First-principles data

fluorite-type cobalt disilicide (space group Fm-3m), +2.4% biaxial strain in the (001) plane by CHGNet 0.3.0 (machine-learned potential) => wavenumber of the lowest-lying optical phonon at the Brillouin zone centre (negative if imaginary) -94.34 cm-1